Calculated properties

Ta5Nb3C8 (P4/mmm), neutral C vacancy (site 4 of 4), 32-atom cell, from the pure elements by r2SCAN+SOC (remark: doubtful: it includes the strain energy of another functional's geometry) → formation energy E_f 0.81 eV